According to DFT-PBE, copper tungsten selenide (I-42m) has a calculated band gap of 1.2 eV.